DFT results

According to HSE06, rhodium incorporated on the indium sublattice in ZnInGaO4 [R3m] (ordered model, neutral) has a separation between the rhodium atom and each of its 6 nearest oxygen atoms of 2.08 Å and a longitudinal force constant ΦL(Rh–O) for the 6 O atoms nearest to Rh of 5.9 eV/Å².
At the PBEsol level, a Cu monomer at a close-packed step on Pd(100) shows a relative energy of the lower-edge step site (terrace = 0) of -0.329 eV.
At the r²SCAN level, phosphorus incorporated on the magnesium sublattice in MgAl2O4 spinel shows a net atomic charge of P from Bader analysis, defect charge state +3 of 3.87 e, a net atomic charge of P from Bader analysis, defect charge state +1 of 2.27 e, a net atomic charge of P from Bader analysis, defect charge state 0 of 1.21 e and a net atomic charge of P from Bader analysis, defect charge state -1 of 0.56 e.
According to HSE06-D3(BJ)//r2SCAN+rVV10, the etch step (*O)3SiF + Cl2(g) → (*O)2SiClF + *OCl (Cl2 breaking the Si-O back bond) on a-SiO2 (4.1 OH/nm²) (at the Si that starts bonded to F at 1.59, O at 1.60, O at 1.63 and O at 1.63 Å, whose 1.63 Å bond breaks, 1.45 nm² cell) (remark: not checked against measurements; one patch of a glass that a learned potential made; one site of one small amorphous model; the reference surface relaxed to a lower form; the surface is metastable, as it has a lower form) has an adsorption energy of the pre-reaction complex (negative if exothermic) of -0.44 eV, an energy change on forming the product from the separated reactants of 0.43 eV and an E(product) − E(separated reactants) at the best site found of 0.08 eV.
At the ωB97X-D3(BJ) level, the activated complex in the gas-phase protolytic reaction between MoH3Cl and H2 that yields MoH4 and HCl (triplet path) shows a distance between the H and Cl atoms of the bond being made of 1.29 Å and a MBO(H···Cl) for the bond being formed of 0.92.
According to HSE06, beryllium incorporated on the aluminum sublattice in corundum (Al2O3) (charge 0, spin 1/2, about C1 symmetry, nucleus: O with 3 Al at 1.79 to 1.86 Å, 2.7 Å from the atom with the most spin) has an a_iso(¹⁷O) of -3.82 MHz, an anisotropic part b of the ¹⁷O hyperfine interaction (A∥ = a_iso + 2b) of -4.60 MHz, a quadrupolar coupling constant χ of oxygen-17 of 3.57 MHz, a quadrupole asymmetry parameter of 0.15, a Voronoi spin population of the atom of 0.024 electrons and a s-orbital spin population in the atom's PAW sphere of 0.001 electrons.
According to RPBE on r2SCAN geometries, vacancy-mediated rhenium diffusion in OsAl [Pm-3m] (on Al's site, paired with a vacancy of Al) (remark: the same calculation in r2SCAN missed its lab check) has a Q at fixed vacancy concentration of 4.66 eV.
At the r²SCAN level, an H that isn't a hydroxyl's at an O vacancy holding one H (charge 0; with one electron trapped on metals) in amorphous In-Ga-Zn-O (In:Ga:Zn = 1:1:2) (remark: not checked against measurements; a learned potential made the glass; such forms are almost never the stable ones; some sites may ionize in a larger cell; some sites have a separate and much higher structure than the next lower charge's) shows a ¹H Fermi-contact hyperfine coupling, mean of the 4 sites with 2 bonded Zn of 25 MHz.
According to HSE06, Si on N's site next to Ti on Si's site in beta-Si3N4 [P63/m] (charge 0, spin 1/2, on the N site with 3 Si at a mean 1.73 Å, about Cs symmetry, nucleus: Si with 3 N at 1.78 to 1.79 Å, 2.5 Å from the atom with the most spin) (remark: the isotropic part lacks core polarization) has a ²⁹Si A-tensor principal component of least magnitude of 71.5 MHz, a ²⁹Si hyperfine parameter A2 (principal values ordered by magnitude) of 71.7 MHz and a silicon-29 hyperfine interaction along the principal axis of strongest coupling of 77.2 MHz.
At the r2SCAN on r2SCAN+rVV10 geometries level, the adsorbed product of the step CCTBA → CO* + C11H10Co2O5* (CCTBA dissociates at its Co-C bond) on adsorbate-free Co (0001) facet (coverage 1.19 per nm²) (remark: the product may have lower forms) shows a work function Φ of the adsorbate/substrate system of 4.68 eV.
At the PBEsol on HSE06 geometries level, the germanium-nitrogen pair (Ge_Ga–N_O) in monoclinic Ga2O3 (charge +1, spin 1/2, on the Ga site with 4 O at a mean 1.84 Å and the O site with 3 Ga at a mean 1.87 Å, about C1 symmetry, nucleus: Ga with 3 O at 1.83 to 1.86 Å and 1 N at 1.91 Å, 1.91 Å from the atom with the most spin) (remark: the isotropic part lacks core polarization) shows a ⁶⁹Ga isotropic hyperfine coupling of -91.1 MHz and a dipolar hyperfine coupling T(⁶⁹Ga) (A∥ = A_iso + 2T) of 2.06 MHz.
At the rev-vdW-DF2 level, solid V(S2CNEt2)3 (molecular crystal, space group P21/c, 4 formula units per primitive cell) shows an average V–S bond length of 2.434 Å, a nearest S–H distance between neighboring molecules of 2.76 Å, a nearest C–H distance between neighboring molecules of 2.69 Å and a nearest N–H distance between neighboring molecules of 2.75 Å.
At the r2SCAN+rVV10 level, a parallel bilayer of GaSe-type InS in AbbA BccB stacking (sites lettered from the bottom, anions in capitals) (remark: not checked against measurements) shows a calculated band gap of 1.86 eV.
According to RPBE//rev-vdW-DF2, the reaction Rh(EtCp)(chd)* → Rh(cyclo[CH2CHCHCHCHCH])(EtCp)* + H* on Rh(111) precovered with 1.3 (EtCp) per nm² (1.57 nm² cell, chd: 1,3-cyclohexadiene) (remark: any barrier to entering the layer is left out) has an energy of the activated complex relative to the reactant in the gas phase of 1.64 eV.
According to ωB97M-V/SMD//B3LYP-D4, the combined attack of HF and H3O⁺ on a Si(OH)3-OSi(OSiH3)3 cluster representing SiO2 with Si–O bond rupture in aqueous medium (3 further explicit waters, etchant at 1 mol/L, its parts already together, associative path) (remark: this method missed its lab check) has a ΔEel(separated reactants → reactant complex) of -42.7 kJ mol⁻¹, a relative electronic energy of TS1 (Si–F formation and H transfer, separated reactants set to zero) of -24.3 kJ mol⁻¹, a first-intermediate (adduct) electronic energy relative to the free reactants of -58.1 kJ mol⁻¹, an Eel(TS2, H transfer) − Eel(separated reactants) of -49.4 kJ mol⁻¹, an Eel(INT2, adduct) − Eel(separated reactants) of -52.5 kJ mol⁻¹ and a TS3 electronic energy (Si-O bond breaks, vs. free reactants) of -45.2 kJ mol⁻¹.
At the optB88-vdW//rev-vdW-DF2 level, Rh(CH2CHCH2)(CO)2 adsorbed on Si-terminated MnP-type RhSi(011) (axes b < a < c) precovered with 12.6 H per nm² (1.58 nm² cell) (remark: the same calculation in rev-vdW-DF2 missed its lab check on clean surfaces; the layer rearranges into a higher form than its reference, and a lower one may exist) shows an adsorbate binding energy (negative = attractive) of -1.49 eV and an adsorption energy relative to that on the clean surface (positive = destabilized) of 1.24 eV.
According to rev-vdW-DF2, the SiHOC(CH3)(CHC(CH3)(O)) adsorbate on Ir(100) has a shortest C-Ir distance (adsorbate C, surface Ir) of 2.12 Å, a shortest O-Ir distance (adsorbate O, surface Ir) of 2.02 Å, a shortest Si-Ir distance (adsorbate Si, surface Ir) of 2.35 Å, a d_max(C-C) within the adsorbate of 1.52 Å, a maximum C–O bond distance in the adsorbate of 1.41 Å and a d_O–Si of the adsorbed species of 1.69 Å.
According to HSE06 + transition-state theory with r2SCAN prefactors, interstitial F in amorphous In-Ga oxide (In:Ga = 1:1) (mean over sites) (remark: a learned potential made the glass; not checked against measurements; a lower hop is often missed; one hop doesn't show how mobile it is) has a log₁₀ of the minimum-barrier F site-to-site hop rate (per s), charge -1, at 100 °C of -0.7, a log₁₀ of the minimum-barrier F site-to-site hop rate (per s), charge -1, at 250 °C of 3.2 and a log₁₀ of the minimum-barrier F site-to-site hop rate (per s), charge -1, at 400 °C of 5.3.
According to HSE06 on r2SCAN geometries, the O atom (of those within 4 Å) whose 1s level changes most at an O vacancy holding one H (charge -1; with two electrons trapped on metals) in amorphous In-Ga-Zn-O (In:Ga:Zn = 5:1:3) (remark: such values missed their lab check; a learned potential made the glass; most sites may ionize in a larger cell; most sites are probably less stable than at charge +1) has an unsigned ¹⁷O QCC (C_Q), avg. of 18 sites of 3.75 MHz, a smallest magnitude of C_Q = e²qQ/h for ¹⁷O among 18 sites of 1.99 MHz, a maximum magnitude of the ¹⁷O quadrupolar coupling constant C_Q over 18 sites of 6.52 MHz, a site-to-site variation in the absolute ¹⁷O quadrupole coupling constant C_Q (1σ, 18 sites) of 1.26 MHz, an absolute value of C_Q(¹⁷O), averaged over the 4 sites with 2 In + 2 Zn coordination of 3.16 MHz and a magnitude of the ¹⁷O quadrupole coupling constant C_Q (e²qQ/h), mean of 3 sites bonded to 1 In, 1 Ga and 1 Zn of 5.20 MHz.
According to dielectric-dependent r2SCAN hybrid on r2SCAN geometries, Al replacing Ge at a full screw dislocation in Ge [Fd-3m] (Burgers vector 1/2⟨110⟩, line along ⟨110⟩, core structure: glide set, reconstructed with a double period, one defect per 16.1 Å of line) (remark: the same calculation in r2SCAN missed its lab check in Si; an electronic state is unsure) has a segregation energy to the dislocation for charge state -1, sign chosen so that positive means attraction of 0.22 eV.
At the r²SCAN level, B/La co-doped rocksalt AlN with 4.17% B and 4.17% La on the cation sites (stress-free, one quasi-random Al44B2La2N48 cell) (remark: the same calculation in r2SCAN+rVV10 missed its lab check) shows a relative energy (wurtzite phase = 0) of 455.1 meV per formula unit.
According to r²SCAN, the sulfur-vacancy pair (S_C–V_C) in 4H-SiC (on the hexagonal site of C and the quasi-cubic site of C, net spin 0 μB at charge +2 and 1 μB at charge +1) (remark: such energies were too low in their lab check) has a photon energy of vertical emission on electron capture at charge +2, if radiative of 0.83 eV, a Franck-Condon photoionization energy for electron release from charge +1 of 2.14 eV, a vertical photoluminescence energy for hole capture at charge +1 of 0.47 eV and a vertical valence-band-to-defect transition energy, initial charge +2 of 1.78 eV.
According to ωB97X-D3(BJ), gas-phase ligand exchange between AlH2Cl and SiH4 to form AlH3 and SiH3Cl has a R_Al–Cl (reacting bond in reactant 1) of 2.10 Å, a Mayer bond order in reactant 1 of the Al–Cl bond involved in the reaction of 1.18, a net charge on the Al atom in reactant 1 by Hirshfeld partitioning of 0.52 e, a reacting Si-H bond distance in reactant 2 of 1.48 Å, a Mayer bond order (MBO) of the reactive Si–H bond in the second reactant of 0.96 and a silicon partial charge in reactant 2 (Hirshfeld scheme) of 0.29 e.
According to HSE06 on r2SCAN geometries, Cd-substituted Si3Ge (P-4m2, 6.25% of Ge atoms replaced, dopant density 7.5×10²⁰ cm⁻³) (ordered alloy, periodic array of neutral dopants, at the undoped r2SCAN lattice, no spin-orbit coupling) (remark: not checked against measurements; its carriers are neither clearly free nor bound; the valence band edge is ill-defined) has a calculated mean height above the valence band edge of the majority-spin impurity band in the forbidden gap of 0.17 eV, a calculated E_bottom(in-gap impurity band, majority spin) − EV of -0.01 eV, a calculated energy above Ev of the top of the majority-spin impurity band in the band gap of 0.33 eV, a filling fraction of the dopant-induced majority-spin band in the gap of 49 %, a Cd site-projected character of the majority-spin impurity band (IB) within the bandgap of 12 % and a weight of the majority-spin in-gap impurity band on the neighbors of Cd of 22 %.